Calculated properties

Task: estimate the r2SCAN-D4/SMD//B3LYP-D4 result for the aqueous cleavage of the B-N bond of B(OH)2-NHB(NH2)2 (a cluster model of boron nitride) by OH⁻ (with 3 extra explicit water molecules and 1 M etchant, via an associative route) (remark: this method missed its lab check).
Answer: reactant-complex free energy at 25 °C, referenced to the free reactants -1.1 kJ/mol, Gibbs free energy of the first transition state (B-O bond formation and H transfer) relative to the separated reactants at 25 °C 55.7 kJ/mol, relative Gibbs energy of intermediate 1 (adduct, 25 °C, separated reactants = 0) 23.5 kJ/mol, Gibbs energy ΔG of transition state 2 (transfer of hydrogen) relative to the infinitely separated reactants at 25 °C 31.4 kJ/mol, G(INT2, adduct) − G(separated reactants) at 25 °C 20.9 kJ/mol and Gibbs free energy of TS3 (B-N bond cleavage) relative to the separated reactants at 25 °C 28.9 kJ/mol

Q: What does r2SCAN-D4/SMD//B3LYP-D4 give for Si–N bond cleavage in the silicon nitride cluster model Si(NHSiH3)2(OH)-NHSiH3 by HF with H3PO4 in aqueous solution (microsolvated by 3 additional H2O, c(preassociated etchant) = 1 mol/L, associative path) (remark: this method missed its lab check)?
A: The reactant-complex free energy at 25 °C, referenced to the free reactants is 20.5 kJ/mol, the G_rel of the 1st TS (forming Si–O bond, 25 °C, zero at separated reactants) is 47.1 kJ/mol, the relative Gibbs energy of intermediate 1 (adduct, 25 °C, separated reactants = 0) is 14.5 kJ/mol, the Gibbs energy ΔG of transition state 2 (transfer of hydrogen) relative to the infinitely separated reactants at 25 °C is 17.5 kJ/mol, the G(INT2, adduct) − G(separated reactants) at 25 °C is 11.9 kJ/mol and the Gibbs free energy of the third transition state (Si–F bond formation with 2 H transfers) relative to the separated reactants at 25 °C is 28.3 kJ/mol.

Task: estimate the PBE0-D3(BJ)/SMD//B3LYP-D4 result for the aqueous cleavage of the Si-N bond of SiH-NH at a corner of the cage Si4(NH)6, whose other corners bear H (a cluster model of silicon nitride) by F⁻ (3 further explicit waters, etchant at 1 mol/L, associative path) (remark: this method missed its lab check).
Answer: reactant-complex free energy at 25 °C, referenced to the free reactants 23.7 kJ/mol, G_rel of the 1st TS (forming Si–F bond, 25 °C, zero at separated reactants) 51.4 kJ/mol, relative Gibbs energy of intermediate 1 (adduct, 25 °C, separated reactants = 0) 31.1 kJ/mol, Gibbs energy ΔG of transition state 2 (transfer of hydrogen) relative to the infinitely separated reactants at 25 °C 41.0 kJ/mol, G(INT2, adduct) − G(separated reactants) at 25 °C 33.7 kJ/mol and G_rel of the product complex (25 °C, reference: infinitely separated reactants) -46.0 kJ/mol

Task: estimate the PBE0-D3(BJ)/SMD//B3LYP-D4 result for the hydrolytic cleavage by liquid water of the Si–O bond in Si(NHSiH3)2(OH)-OSiH3 (a molecular model of SiO_xN_y) (associative route in pure H₂O, 3 explicit waters in addition to the reactants) (remark: this method missed its lab check).
Answer: reactant-complex free energy at 25 °C, referenced to the free reactants 12.0 kJ/mol, G_rel of the intermediate (adduct, 25 °C, separated reactants as reference) 79.8 kJ/mol and G_rel of the product complex (25 °C, reference: infinitely separated reactants) 24.2 kJ/mol

Q: What does PBE0-D3(BJ)/SMD//B3LYP-D4 give for the Si(OH)F2-NHSiH3 + H3PO4 reaction in water (Si–N bond breaking, silicon nitride cluster model) (with 3 extra explicit water molecules and 1 M etchant, via an associative route) (remark: this method missed its lab check)?
A: The reactant-complex free energy at 25 °C, referenced to the free reactants is 14.1 kJ/mol, the G_rel of the 1st TS (forming Si–O bond, 25 °C, zero at separated reactants) is 27.3 kJ/mol, the relative Gibbs energy of intermediate 1 (adduct, 25 °C, separated reactants = 0) is 15.5 kJ/mol, the Gibbs energy ΔG of transition state 2 (transfer of hydrogen) relative to the infinitely separated reactants at 25 °C is 26.4 kJ/mol, the G(INT2, adduct) − G(separated reactants) at 25 °C is 1.2 kJ/mol and the G_rel of the product complex (25 °C, reference: infinitely separated reactants) is -33.7 kJ/mol.

Q: What does DLPNO-CCSD(T)/CBS//B3LYP-D4 plus ωB97M-V/SMD solvation give for water attack on the SiN_x model cluster Si(NH2)F2-NH2 in the aqueous phase with rupture of the Si–N bond (associative route in pure H₂O, 3 explicit waters in addition to the reactants) (remark: this method missed its lab check)?
A: The reactant-complex free energy at 25 °C, referenced to the free reactants is 24.1 kJ/mol, the relative Gibbs energy of intermediate 1 (adduct, 25 °C, separated reactants = 0) is 39.3 kJ/mol, the G(INT2, adduct) − G(separated reactants) at 25 °C is 49.7 kJ/mol, the Gibbs free energy change for forming the third intermediate (adduct) from the isolated reactants at 25 °C is -29.0 kJ/mol, the TS4 Gibbs energy ΔG referenced to the separate reactants at 25 °C (Si–N bond rupture) is -7.0 kJ/mol and the G_rel of the product complex (25 °C, reference: infinitely separated reactants) is -73.2 kJ/mol.

Q: What does ωB97M-V/SMD//B3LYP-D4 give for the aqueous oxidation of the Ge-Ge bond of GeH2(GeH3)-GeH3 (a cluster model of germanium) by peracetic acid with HF (3 further explicit waters, etchant at 1 mol/L, its parts already together, one-step oxidation) (remark: this method missed its lab check)?
A: The reactant-complex free energy at 25 °C, referenced to the free reactants is 27.3 kJ/mol and the G_rel of the product complex (25 °C, reference: infinitely separated reactants) is -346.4 kJ/mol.

Task: estimate the r2SCAN-D4/SMD//B3LYP-D4 result for the reaction SiH2(OH)-Si(SiH3)3 + H2O (Si-Si cleavage, aqueous, Si cluster model) (direct pathway with no adduct intermediate, in pure water, 3 extra water molecules treated explicitly) (remark: this method missed its lab check).
Answer: reactant-complex free energy at 25 °C, referenced to the free reactants 8.5 kJ/mol, relative Gibbs free energy of transition state 1 at 25 °C (Si–O bond making, Si–Si bond breaking and H transfer, separated reactants = 0) 70.6 kJ/mol, relative Gibbs energy ΔG of the intermediate (bond cleaved, incoming group bound to the central atom, 25 °C, separated reactants as zero) 37.5 kJ/mol and G_rel of the product complex (25 °C, reference: infinitely separated reactants) -66.8 kJ/mol

Task: estimate the ωB97M-V/SMD//B3LYP-D4 result for HF2⁻-induced Ga–O cleavage of the anionic gallium silicate cluster model [Ga(OH)3-OSi(OH)3]⁻ in water (extra explicit waters: 3, etchant: 1 M, path: new group binds to the metal first) (remark: this method missed its lab check; continuum solvation is poor at so high a charge; includes the metal's uptake of water; the metal may hold too few waters; forms with a further bridge, which can be much lower, were left out).
Answer: reactant-complex free energy at 25 °C, referenced to the free reactants -1.1 kJ/mol, Gibbs free energy of the first transition state (Ga-F bond formation and H transfer) relative to the separated reactants at 25 °C 18.7 kJ/mol, ΔG for forming the first intermediate, with the bond unbroken and a new non-water ligand on the metal, from the separate reactants at 25 °C -9.1 kJ/mol, Gibbs free energy of TS2 (Ga–F bond formation) relative to the separated reactants at 25 °C 2.1 kJ/mol, Gibbs free energy of the second intermediate (bond intact, new non-water ligand on the metal) relative to the separated reactants at 25 °C -8.7 kJ/mol and Gibbs free energy of TS3 (Ga-O bond cleavage) relative to the separated reactants at 25 °C 33.6 kJ/mol

Q: What does ωB97M-V/SMD//B3LYP-D4 give for the cleavage of the Si-O bond in the HSQ model cluster SiH3-OSiH3 by aqueous F⁻ (with 3 extra explicit water molecules and 1 M etchant, via an associative route) (remark: this method missed its lab check)?
A: The reactant-complex free energy at 25 °C, referenced to the free reactants is 39.3 kJ/mol, the G_rel of the intermediate (adduct, 25 °C, separated reactants as reference) is 22.6 kJ/mol and the G_rel of the product complex (25 °C, reference: infinitely separated reactants) is 40.7 kJ/mol.

Task: estimate the r2SCAN-D4/SMD//B3LYP-D4 result for Hf-N scission by OH⁻ at an oxidized Hf nitride surface (aqueous, cluster model Hf(OH)3-NHHf(OH)3) (1 M etchant, +3 explicit H2O, hydrolytic cleavage) (remark: this method missed its lab check; includes the metal's uptake of water; the metal may hold too few waters; forms with a further bridge, which can be much lower, were left out).
Answer: reactant-complex free energy at 25 °C, referenced to the free reactants -171.4 kJ/mol, relative Gibbs free energy of the Hf–N cleavage TS at 25 °C (separated reactants = 0) -129.7 kJ/mol and G_rel of the product complex (25 °C, reference: infinitely separated reactants) -200.8 kJ/mol

Task: estimate the ωB97M-V/C-PCM//B3LYP-D4 result for the aqueous reaction Si(NH2)3-N(SiH3)2 + F⁻ (Si–N cleavage, SiN_x cluster model) (with 3 extra explicit water molecules and 1 M etchant, via an associative route) (remark: this method missed its lab check).
Answer: reactant-complex free energy at 25 °C, referenced to the free reactants 34.6 kJ/mol, G_rel of the 1st TS (forming Si–F bond, 25 °C, zero at separated reactants) 56.4 kJ/mol, G_rel of the intermediate (adduct, 25 °C, separated reactants as reference) 49.2 kJ/mol, Gibbs energy at 25 °C of the second transition state, where the silicon–nitrogen bond breaks, referenced to infinitely separated reactants 86.9 kJ/mol and G_rel of the product complex (25 °C, reference: infinitely separated reactants) 17.4 kJ/mol

Q: What does r2SCAN-D4/SMD//B3LYP-D4 give for Si–O bond cleavage in SiH3–OSiH3 (HSQ cluster model) by HF in aqueous solution (with 3 extra explicit water molecules and 1 M etchant, via an associative route) (remark: this method missed its lab check)?
A: The reactant-complex free energy at 25 °C, referenced to the free reactants is 30.1 kJ/mol, the relative Gibbs energy of intermediate 1 (adduct, 25 °C, separated reactants = 0) is 45.7 kJ/mol, the G(INT2, adduct) − G(separated reactants) at 25 °C is 26.6 kJ/mol and the G_rel of the product complex (25 °C, reference: infinitely separated reactants) is 20.7 kJ/mol.

Q: What does DLPNO-CCSD(T)/CBS//B3LYP-D4 plus ωB97M-V/SMD solvation give for the reaction of the OH⁻ anion with SiH2(OH)–GeH3 (model compound for SiGe) that cleaves the Si–Ge linkage in water (with 3 extra explicit water molecules and 1 M etchant, via an associative route) (remark: this method missed its lab check)?
A: The reactant-complex free energy at 25 °C, referenced to the free reactants is -19.0 kJ/mol, the G_rel of the 1st TS (forming Si–O bond, 25 °C, zero at separated reactants) is 49.9 kJ/mol, the relative Gibbs energy of intermediate 1 (adduct, 25 °C, separated reactants = 0) is 3.8 kJ/mol, the second-intermediate free energy referenced to the free reactants (bond broken, entering group bonded to the centre, 25 °C) is -32.9 kJ/mol, the Gibbs free energy change at 25 °C from the isolated reactants to the third transition state (transfer of hydrogen) is -14.4 kJ/mol and the G_rel of the product complex (25 °C, reference: infinitely separated reactants) is -91.2 kJ/mol.

Q: What does PBE0-D3(BJ)/SMD//B3LYP-D4 give for HF-mediated V–O bond scission in the V2O5 model cluster VO(OH)2-OVO(OH)2 in water (extra explicit waters: 3, etchant: 1 M, path: new group binds to the metal first) (remark: this method missed its lab check; includes the metal's uptake of water; the metal may hold too few waters; forms with a further bridge, which can be much lower, were left out)?
A: The reactant-complex free energy at 25 °C, referenced to the free reactants is 19.0 kJ/mol, the G_rel of the 1st TS (forming V–F bond, 25 °C, zero at separated reactants) is 35.6 kJ/mol, the G_rel of the intermediate after coordination of a new non-water ligand to the metal and before bond cleavage (25 °C, reference: separated reactants) is -8.9 kJ/mol, the Gibbs energy at 25 °C of the second transition state, where the vanadium–oxygen bond breaks, referenced to infinitely separated reactants is 54.4 kJ/mol and the G_rel of the product complex (25 °C, reference: infinitely separated reactants) is 22.8 kJ/mol.

Q: What does PBE0-D3(BJ)/SMD//B3LYP-D4 give for the aqueous oxidation of the Si-H bond of Si(SiH3)3-H (a cluster model of silicon) by H2O2 with F⁻ (1 mol dm⁻³ preassociated etchant, 3 further water molecules treated explicitly, oxidation in more than one elementary step) (remark: this method missed its lab check)?
A: The reactant-complex free energy at 25 °C, referenced to the free reactants is 31.9 kJ/mol, the G_rel of the 1st TS (forming Si–F bond, 25 °C, zero at separated reactants) is 75.4 kJ/mol, the G_rel of the intermediate (adduct, 25 °C, separated reactants as reference) is 55.4 kJ/mol, the ΔG(25 °C) for separated reactants → TS2 (Si–H and O–O cleavage with H–O formation and H transfer) is 114.2 kJ/mol and the G_rel of the product complex (25 °C, reference: infinitely separated reactants) is -378.2 kJ/mol.

Task: estimate the r2SCAN-D4/SMD//B3LYP-D4 result for silicon oxidation by aqueous HOCl in the cluster approximation (Si-Si bond of SiH(SiH3)2-SiH3) (3 additional explicit water molecules, 1 M etchant, single-step oxidation) (remark: this method missed its lab check).
Answer: reactant-complex free energy at 25 °C, referenced to the free reactants 30.1 kJ/mol, Gibbs energy of the transition state relative to the separated reactants (2 Si-O bonds form, Si-Si breaks and O-Cl breaks, 25 °C) 67.0 kJ/mol and G_rel of the product complex (25 °C, reference: infinitely separated reactants) -376.7 kJ/mol

Q: What does ωB97M-V/C-PCM//B3LYP-D4 give for Si–Si bond cleavage in the SiGe cluster model SiH2(OH)-Si(GeH3)3 by HF2⁻ in aqueous solution (with 3 extra explicit water molecules and 1 M etchant, via an associative route) (remark: this method missed its lab check)?
A: The reactant-complex free energy at 25 °C, referenced to the free reactants is 23.7 kJ/mol, the G_rel of the 1st TS (forming Si–F bond, 25 °C, zero at separated reactants) is 57.6 kJ/mol, the relative Gibbs energy of intermediate 1 (adduct, 25 °C, separated reactants = 0) is 27.8 kJ/mol, the ΔG(separated reactants → TS2) for Si–Si bond cleavage at 25 °C is 31.1 kJ/mol, the second-intermediate free energy referenced to the free reactants (bond broken, entering group bonded to the centre, 25 °C) is 17.0 kJ/mol and the Gibbs free energy change at 25 °C from the isolated reactants to the third transition state (transfer of hydrogen) is 29.8 kJ/mol.

Task: estimate the ωB97M-V/C-PCM//B3LYP-D4 result for aqueous Si–N cleavage of the Si(NH2)3-NHSiH3 cluster model of SiN_x with water as the reactant and H3PO4 as the promoter (with 3 extra explicit water molecules and 1 M etchant, via an associative route) (remark: this method missed its lab check).
Answer: reactant-complex free energy at 25 °C, referenced to the free reactants -1.0 kJ/mol, G_rel of the 1st TS (forming Si–O bond, 25 °C, zero at separated reactants) 17.1 kJ/mol, relative Gibbs energy of intermediate 1 (adduct, 25 °C, separated reactants = 0) 3.1 kJ/mol, G(INT2, adduct) − G(separated reactants) at 25 °C 26.7 kJ/mol, Gibbs free energy change for forming the third intermediate (adduct) from the isolated reactants at 25 °C -47.8 kJ/mol and free energy of the adduct INT4 relative to the isolated reactants at 25 °C -22.0 kJ/mol

Task: estimate the PBE0-D3(BJ)/SMD//B3LYP-D4 result for the reaction of the OH⁻ anion with In(OH)2(H2O)–AsH2 (model compound for InAs) that cleaves the In–As linkage in water (1 M etchant, +3 explicit H2O, hydrolytic cleavage) (remark: this method missed its lab check; includes the metal's uptake of water; the metal may hold too few waters).
Answer: reactant-complex free energy at 25 °C, referenced to the free reactants -38.3 kJ/mol, Gibbs energy of the intermediate relative to the separated reactants (with the bond broken and no new group other than water on the metal, 25 °C) 68.7 kJ/mol, Gibbs energy ΔG of transition state 2 (transfer of hydrogen) relative to the infinitely separated reactants at 25 °C 77.6 kJ/mol and G_rel of the product complex (25 °C, reference: infinitely separated reactants) 20.1 kJ/mol

Q: What does LC-ωPBE-D3(BJ)/SMD//B3LYP-D4 give for Si nitride Si-N bond cleavage by H2F3⁻ (Si(NH2)3-NH2 cluster, aqueous phase) (with 3 extra explicit water molecules and 1 M etchant, via an associative route) (remark: this method missed its lab check)?
A: The reactant-complex free energy at 25 °C, referenced to the free reactants is -8.3 kJ/mol, the G_rel of the 1st TS (forming Si–F bond, 25 °C, zero at separated reactants) is 10.3 kJ/mol, the G_rel of the intermediate (adduct, 25 °C, separated reactants as reference) is -42.8 kJ/mol, the free-energy change from the separated reactants to the second transition state (Si–N bond scission accompanied by hydrogen transfer) at 25 °C is -15.1 kJ/mol and the G_rel of the product complex (25 °C, reference: infinitely separated reactants) is -84.6 kJ/mol.

Q: What does r2SCAN-D4/SMD//B3LYP-D4 give for rupture of the silicon–oxygen bond of the low-k organosilicate model compound Si(CH3)2(OH)-OSiH3 by the HF2⁻ anion in an aqueous medium (with 3 extra explicit water molecules and 1 M etchant, via an associative route) (remark: this method missed its lab check)?
A: The reactant-complex free energy at 25 °C, referenced to the free reactants is 14.2 kJ/mol, the G_rel of the 1st TS (forming Si–F bond, 25 °C, zero at separated reactants) is 67.4 kJ/mol, the G_rel of the intermediate (adduct, 25 °C, separated reactants as reference) is 59.0 kJ/mol, the free-energy change from the separated reactants to the second transition state (Si–O bond scission accompanied by hydrogen transfer) at 25 °C is 58.6 kJ/mol and the G_rel of the product complex (25 °C, reference: infinitely separated reactants) is 11.5 kJ/mol.

Task: estimate the r2SCAN-D4/SMD//B3LYP-D4 result for the aqueous cleavage of the Si-O bond of Si(OH)2F-OSi(OH)3 (a cluster model of SiO2) by F⁻ (3 further explicit waters, etchant at 1 mol/L, associative path) (remark: this method missed its lab check).
Answer: reactant-complex free energy at 25 °C, referenced to the free reactants -20.8 kJ/mol, G_rel of the 1st TS (forming Si–F bond, 25 °C, zero at separated reactants) 1.9 kJ/mol, G_rel of the intermediate (adduct, 25 °C, separated reactants as reference) -17.8 kJ/mol, Gibbs energy at 25 °C of the second transition state, where the silicon–oxygen bond breaks, referenced to infinitely separated reactants 40.2 kJ/mol and G_rel of the product complex (25 °C, reference: infinitely separated reactants) -7.5 kJ/mol

Task: estimate the LC-ωPBE-D3(BJ)/SMD//B3LYP-D4 result for H2SO4-facilitated water attack on cluster-modeled SiO2 (Si(OH)3-OSiH3) with Si-O bond rupture in an aqueous medium (microsolvated by 3 additional H2O, c(preassociated etchant) = 1 mol/L, associative path) (remark: this method missed its lab check).
Answer: reactant-complex free energy at 25 °C, referenced to the free reactants 18.7 kJ/mol, Gibbs free energy of the first transition state (Si-O bond formation and H transfer) relative to the separated reactants at 25 °C 66.6 kJ/mol, relative Gibbs energy of intermediate 1 (adduct, 25 °C, separated reactants = 0) 60.4 kJ/mol, G(INT2, adduct) − G(separated reactants) at 25 °C 73.1 kJ/mol and G_rel of the product complex (25 °C, reference: infinitely separated reactants) 36.4 kJ/mol

Task: estimate the LC-ωPBE-D3(BJ)/SMD//B3LYP-D4 result for H3O⁺-assisted hydrolytic Si–C bond rupture in aqueous medium (Si(OH)3-CH(SiH3)2 cluster for SiC or SiCO) (3 extra explicit H2O, [etchant] = 1 M, dissociative mechanism) (remark: this method missed its lab check; probably too high, as the hydronium must stay beside the bond).
Answer: reactant-complex free energy at 25 °C, referenced to the free reactants 30.6 kJ/mol, free energy of activation for step 1 (hydrogen transfer) relative to the separate reactants at 25 °C 179.5 kJ/mol, ΔG for forming the first intermediate from the separated reactants at 25 °C, prior to bond cleavage 159.6 kJ/mol, Gibbs energy of the second transition state relative to the separated reactants (Si-C breaks, 25 °C) 170.7 kJ/mol, relative Gibbs free energy of intermediate 2 at 25 °C (bond broken and not replaced, separated reactants = 0) 134.7 kJ/mol and G_rel of the product complex (25 °C, reference: infinitely separated reactants) -37.0 kJ/mol

Task: estimate the ωB97M-V/SMD//B3LYP-D4 result for the aqueous cleavage of the Al-O bond of Al(OH)2(H2O)-OAl(OH)2(H2O) (a cluster model of Al2O3) by H2SO4 (3 further explicit waters, etchant at 1 mol/L, its parts already together, a path on which the metal first binds the new group) (remark: this method missed its lab check; includes the metal's uptake of water; the metal may hold too few waters; forms with a further bridge, which can be much lower, were left out).
Answer: reactant-complex free energy at 25 °C, referenced to the free reactants -31.2 kJ/mol, G_rel of the intermediate after coordination of a new non-water ligand to the metal and before bond cleavage (25 °C, reference: separated reactants) -103.0 kJ/mol, ΔG‡ of TS2 (Al–O scission with 2 H transfers, 25 °C) measured from the separated reactants -33.9 kJ/mol and G_rel of the product complex (25 °C, reference: infinitely separated reactants) -52.3 kJ/mol

Task: estimate the ωB97M-V/SMD//B3LYP-D4 result for the aqueous cleavage of the Ge-Cl bond of Ge(OH)3-Cl by F⁻ (3 further explicit waters, etchant at 1 mol/L, associative path) (remark: this method missed its lab check).
Answer: reactant-complex free energy at 25 °C, referenced to the free reactants 11.3 kJ/mol, G_rel of the 1st TS (forming Ge–F bond, 25 °C, zero at separated reactants) 21.6 kJ/mol, G_rel of the intermediate (adduct, 25 °C, separated reactants as reference) -16.4 kJ/mol, Gibbs energy at 25 °C of the second transition state, where the germanium–chlorine bond breaks, referenced to infinitely separated reactants -7.8 kJ/mol and G_rel of the product complex (25 °C, reference: infinitely separated reactants) -18.6 kJ/mol

Task: estimate the PBE0-D3(BJ)/SMD//B3LYP-D4 result for the Ge–H cleavage reaction of GeH3-H with OH⁻ in water (with 3 extra explicit water molecules and 1 M etchant, via an associative route) (remark: this method missed its lab check).
Answer: reactant-complex free energy at 25 °C, referenced to the free reactants 28.5 kJ/mol, relative Gibbs energy of intermediate 1 (adduct, 25 °C, separated reactants = 0) 104.7 kJ/mol, second-intermediate free energy referenced to the free reactants (bond broken, entering group bonded to the centre, 25 °C) 106.1 kJ/mol, Gibbs free energy change at 25 °C from the isolated reactants to the third transition state (transfer of hydrogen) 107.4 kJ/mol and G_rel of the product complex (25 °C, reference: infinitely separated reactants) 20.7 kJ/mol

Q: What does ωB97M-V/C-PCM//B3LYP-D4 give for NH3-facilitated water attack on cluster-modeled TiO2 (Ti(OH)3-OTi(OH)3) with Ti-O bond rupture in an aqueous medium (1 M etchant, +3 explicit H2O, hydrolytic cleavage) (remark: this method missed its lab check; includes the metal's uptake of water; the metal may hold too few waters; forms with a further bridge, which can be much lower, were left out)?
A: The reactant-complex free energy at 25 °C, referenced to the free reactants is -3.9 kJ/mol, the relative Gibbs free energy of the Ti–O cleavage TS at 25 °C (separated reactants = 0) is 32.0 kJ/mol and the G_rel of the product complex (25 °C, reference: infinitely separated reactants) is 15.1 kJ/mol.

Q: What does LC-ωPBE-D3(BJ)/SMD//B3LYP-D4 give for aq. HO2⁻ oxidation of GeH2(SiH3)-SiH3 (Ge-Si bond, cluster model for SiGe) (stepwise oxidation mechanism, 6 additional explicit waters, etchant concentration 1 mol/L) (remark: this method missed its lab check)?
A: The reactant-complex free energy at 25 °C, referenced to the free reactants is 15.6 kJ/mol, the G_rel of the 1st TS (forming Si–O bond, 25 °C, zero at separated reactants) is 38.4 kJ/mol, the free energy ΔG_int at 25 °C of the reaction intermediate prior to bond scission relative to the free reactants is 31.5 kJ/mol, the Gibbs energy of the second transition state relative to the separated reactants (Ge-O forms, Ge-Si breaks, O-O breaks and H transfer, 25 °C) is 81.1 kJ/mol and the G_rel of the product complex (25 °C, reference: infinitely separated reactants) is -404.6 kJ/mol.

Task: estimate the ωB97M-V/C-PCM//B3LYP-D4 result for the aqueous cleavage of the Hf-N bond of Hf(NH2)3-NHHf(NH2)3 (a cluster model of a nitrogen-rich nitride of Hf) by OH⁻ (1 M etchant, +3 explicit H2O, hydrolytic cleavage) (remark: this method missed its lab check; includes the metal's uptake of water; the metal may hold too few waters; forms with a further bridge, which can be much lower, were left out).
Answer: reactant-complex free energy at 25 °C, referenced to the free reactants -254.3 kJ/mol, relative Gibbs free energy of the Hf–N cleavage TS at 25 °C (separated reactants = 0) -200.5 kJ/mol and G_rel of the product complex (25 °C, reference: infinitely separated reactants) -283.6 kJ/mol

Q: What does ωB97M-V/SMD//B3LYP-D4 give for NH3-facilitated water attack on cluster-modeled ZrO2 (Zr(OH)3-OZr(OH)3) with Zr-O bond rupture in an aqueous medium (1 M etchant, +3 explicit H2O, hydrolytic cleavage) (remark: this method missed its lab check; includes the metal's uptake of water; the metal may hold too few waters; forms with a further bridge, which can be much lower, were left out)?
A: The reactant-complex free energy at 25 °C, referenced to the free reactants is -64.8 kJ/mol and the G_rel of the product complex (25 °C, reference: infinitely separated reactants) is -15.7 kJ/mol.